cobalt disilicide in Fm-3m, fluorite-type structure, in tension along [211], other stresses relaxed by DFT (r2SCAN) → tensile stress (true) at 1% extension 2.10 GPa, tensile stress (true) at 2.5% extension 5.19 GPa, tensile stress (true) at 5% extension 9.68 GPa, tensile stress (true) at 7.5% extension 13.2 GPa
palladium silicide in P-62m, Fe2P-type structure, in tension along [2-1-10], other stresses relaxed by RPBE → tensile stress (true) at 13.8% extension 5.98 GPa, tensile stress (true) at 15% extension 5.90 GPa, tensile stress (true) at 17.5% extension 5.49 GPa
sodium chloride in Fm-3m, in tension along [100], other stresses relaxed by RPBE → tensile stress (true) at 1% extension 0.29 GPa, tensile stress (true) at 2.5% extension 0.65 GPa, tensile stress (true) at 5% extension 1.09 GPa, tensile stress (true) at 7.5% extension 1.37 GPa, tensile stress (true) at 8.1% extension 1.42 GPa, tensile stress (true) at 8.8% extension 1.46 GPa
NbN in Fm-3m, in uniaxial strain normal to (111), lateral lattice held by DFT (r2SCAN) (remark: in r2SCAN the structure is unstable, or nearly so, even before it's strained) → tensile stress (true) at 36% extension 76.8 GPa, tensile stress (true) at 39% extension 79.7 GPa, tensile stress (true) at 42% extension 81.9 GPa, tensile stress (true) at 45% extension 83.6 GPa, tensile stress (true) at 48% extension 84.7 GPa, tensile stress (true) at 51% extension 85.3 GPa